When Ca-substituted polar orthorhombic ZrO2 with Ca on 3.12% of cation sites and 1.56% of the O sites vacant to compensate it ((001) thin film under +1% biaxial strain, one quasirandom Zr31CaO63 supercell) is calculated with r2SCAN+rVV10, the mean Bader charge of Ca is 1.58 e, the mean Bader charge of Zr is 2.69 e and the mean Bader charge of O is -1.35 e.